DFT results

Zn4Be3Si3O13 [P-43n] | r²SCAN | magnetic moment 0.00 Bohr magnetons per atom
FePt$_2$TaO$_8$ [Immm] | r2SCAN+U | volume per atom 11.1 Å³ per atom
Cr2TiO5 [C2/c] | r²SCAN | largest atom-resolved magnetic moment 2.31 μ_B | volume magnetization μ$_{0M}$ 0.00 T | E(lowest non-FM order) − E(FM) -36 meV per magnetic atom
Si$_3$H$_4$ [P2$_1$/m] | r²SCAN | crystallographic density D$_x$ 1.30 g cm⁻³ | energy relative to competing phases 37 meV per atom | cohesive energy 3.30 eV atom⁻¹